CdZn4S3Te2 [Imm2, #44] by PBEsol (remark: without LO-TO splitting) -> maximum zone-center phonon frequency (no LO-TO splitting) 295 cm⁻¹
Sn2HfF8 [C2/m, #12] by MS-PBEl (remark: doubtful: it includes the strain energy of another functional's geometry) -> heat of formation -2.81 eV atom⁻¹
Rb2Be8As5P [P2/m, #10] by r²SCAN -> heat of formation -0.30 eV atom⁻¹
Au4Si [I-42m, #121] by r²SCAN -> DOS within ~0.2 eV of EF 0.102 states/eV per atom
MnHfAs2 [P-3m1, #164] by PET-OMat-S (machine-learned potential) -> heat of formation -0.56 eV atom⁻¹
YSc2Pd4Zn [R-3m, #166], point defect Li_Zn, sublattice concentration 1/4 by HSE06 -> substitution energy 0.25 eV
NdTe3 [Cmcm, #63], 2D slab, 1-layer by r2SCAN+D3(BJ) (remark: doubtful) -> cleaving energy 0.44 J/m^2
HfSnS4 [Imma, #74], point defect Al_Hf, sublattice concentration 1/4 by r²SCAN -> substitution energy 3.19 eV
ordered Hf0.75Zr0.25Si2 [Cm, #8] by PBEsol -> heat of formation -0.69 eV atom⁻¹
YScFe2CGe2 [Cm, #8] by MACE-MPA-0 (machine-learned potential) -> V/N 15.3 Å³/atom
In2BiSe2S2 [Imma, #74] by SevenNet-0 (machine-learned potential) -> incompressibility 48 GPa
In3AlPAs3 [Pm, #6], point defect Sn_Al, sublattice concentration 1/4 by r2SCAN+rVV10+SOC (remark: doubtful: it includes the strain energy of another functional's geometry) -> substitution energy 1.62 eV
La3Ni2N3P2(100) [I4/mmm, #139], 5.7 Å thick by PBEsol+DMFT -> largest lasting magnetic moment of any d shell in the paramagnetic regime 0.006 Bohr magnetons, largest instantaneous d-shell moment m_inst 0.720 Bohr magnetons, m*/m_band 1.009
Ti3Ga(111) [Pm-3m, #221], 13.7 Å thick by r²SCAN -> work function φ 4.30 eV
Au2AgZn [R-3m], (11-20) surface, 4.3 Å film by LDA (remark: doubtful: it includes the strain energy of another functional's geometry) -> specific surface energy 1.70 J/m^2
Sr2NiGe(11-20) [R3m, #160], 6.3 Å thick by MACE-MPA-0 (machine-learned potential) -> specific surface energy 0.59 J/m^2
Sc2RuCo [Fm-3m], (110) surface, 11.0 Å film by HSE12s (remark: doubtful: it includes the strain energy of another functional's geometry) -> specific surface energy 2.19 J/m^2
ScPt2Ag [I4/mmm, #139] by LDA -> DOS within ~0.4 eV of EF 0.360 states/eV per atom
Fe3Co3Ni(11-20) [R3m, #160], 3.7 Å thick by r²SCAN -> calculated band gap 0.00 eV
La2TiRh4Si3 [C222, #21], point defect Pb_Si (4-fold site), sublattice concentration 1/9 by HSE06 -> DOS within ~0.4 eV of EF 0.465 states/eV per atom
GaAsO4(110) [C222_1, #20], 10.0 Å thick by HSE06 -> ionization potential 9.18 eV
ordered MnP0.25Sb0.75 [Pm, #6] by r²SCAN (remark: doubtful: it relaxed to a cell whose proportions differ from the given one's by over 8%) -> magnetization M 1.84 Bohr magnetons per atom
CuAlSeTe(010) [Cc, #9], 12.2 Å thick by mTASK -> electron affinity 3.11 eV
Sc7Rh2Se2, (010) film, about 14 Å thick (on the ordered crystal's own axes) by PBEsol -> DOS within ~0.2 eV of EF 0.974 states/eV per atom
Zr3Nb2CN4 [Cm], Ti substituting for Nb (next to 3 C and 3 N), 1 in 6 by HSE12s -> DOS within ~0.4 eV of EF 0.295 states/eV per atom
SiGeBi6O14 [C2, #5] by HSE06 -> DOS within ~0.4 eV of EF 0.221 states/eV per atom
MnCo4Al5 [P4/mmm, #123] by r²SCAN (remark: doubtful) -> second-order elastic constant C13 110.5 GPa, second-order elastic constant C33 244.8 GPa, second-order elastic constant C44 151.1 GPa, max. atomic spin moment ms 2.811 Bohr magnetons, ν_VRH 0.218, polycrystalline longitudinal sound velocity 6.974 km s⁻¹
RuRh4Pt4 [I4/mmm, #139] by PBEsol -> incompressibility 296 GPa
TiPdCuIn(110) [F-43m, #216], 4.4 Å thick by LDA (remark: doubtful: it includes the strain energy of another functional's geometry) -> specific surface energy 1.79 J/m^2
double perovskite Y2CoMnO6(010), 11.1 Å thick by AM05 -> magnetization M 0.60 Bohr magnetons per atom
Sn3Ge8C3 [Cm, #8], neutral point defect Ge_i, supercell size: 42 atoms, reference: pure elements by PET-OMat-S (machine-learned potential) -> E_form 1.25 eV
CdHg5SeTe5 [P1, #1], neutral point defect V_Te (site 1 of 5), periodic cell with 24 atoms by PBEsol -> average outward displacement of the defect's nearest neighbors -0.293 Å, largest atomic shift in the host crystal 2.814 Å